compound & space group & system & method & remark & ⁹¹Zr quadrupole coupling constant C$_Q$ [MHz] & site spin magnetisation (Voronoi-cell integration) [electrons] \\
\hline
monoclinic zirconium dioxide & P2$_1$/c & complex of magnesium substituting for zirconium and fluorine substituting for oxygen, charge 0, spin 1/2, on the O site with 3 Zr at a mean 2.09 Å, about C1 symmetry, nucleus: Zr with 7 O at 2.05 to 2.25 Å, 2.25 Å from the atom with the most spin & r2SCAN on HSE06 geometries & this charge is never the stable one & -27.5 & -0.014 \\